Calculated properties

According to hybrid DFT (HSE06), V_Si near the SiO2/Si(110) interface (1.0 Å on the Si side of interface 1, site with 1 O and 3 Si bonded neighbours) (remark: one site in one model; one charge is only metastable; includes a wider rearrangement of the stack; not converged with the cell's size; this method missed its lab check) has an ε(+2/+1) − E_VBM, Si of -0.11 eV, a separation of the Si conduction-band bottom from the +2/+1 charge-state transition level, E_CBM − ε of 1.23 eV, a +2/+1 CTL referenced to the VBM of amorphous SiO2 of 3.43 eV and a CTL (+2/+1) depth below the a-SiO2 CBM of 4.05 eV.